- orthorhombic Ta2NbAlCN3 [Pmm2, #25]: PBE volume 10.5 Å³ per atom